First-principles data

interstitial O in a-InGaZnO₄ at a reduced density of 5.53 g/cm³, E_F = E_CBM, μ = ½E(O₂) by DD-PBE0 (remark: a learned potential made the glass; not checked against measurements, and a related check on crystals missed) → standard deviation of the formation energy over sites, charge state 0 0.26 eV, standard deviation of the formation energy over sites, charge state -2 0.43 eV
V_O in amorphous In-Ga-Zn-O (In:Ga:Zn = 2:3:1 at. ratio), E_F = E_CBM, μ = ½E(O₂) by HSE06 (relaxed in HSE06) (remark: a learned potential made the glass; not checked against measurements) → standard deviation of the formation energy over sites, charge state +2 0.77 eV
amorphous indium zinc oxide (1:3 In:Zn) with one O replaced by N, E_F at the conduction band edge, referenced to half the total energies of N₂ and O₂ by r2SCAN meta-GGA (remark: a learned potential made the glass; not checked against measurements, and a related check on crystals missed) → standard deviation of the formation energy over sites, charge state +1 0.54 eV, standard deviation of the formation energy over sites, charge state -1 0.24 eV